Calculated properties

amorphous GaZnO_x (Ga/Zn = 1/2), Zn atom (bonded to 4 O; 3.46 Å from the defect) at an O vacancy (charge +2; the missing O was bonded to 1 Ga and 2 Zn; nearest metals Zn at 1.8 Å, Ga at 1.9 Å, Zn at 2.2 Å, Ga at 3.1 Å and Zn at 3.4 Å) / r2SCAN (remark: such values missed their lab check; a learned potential made the glass; includes a lasting rearrangement of the glass; the sign means little, as η is near 1) / ⁶⁷Zn NQCC (C_Q): -13.6 MHz / EFG tensor asymmetry: 0.98
surface reaction N2H4(ads) → 2 NH2(ads) on Mo(321) with 2.4 preadsorbed Cp ligands per nm², 1.67 nm² cell / rev-vdW-DF2 (remark: this method missed its lab check on clean surfaces' barriers; the layer rearranges into a lower form than its reference; the layer has a lower arrangement that the search missed) / reverse E_a relative to isolated adsorbed products: 3.55 eV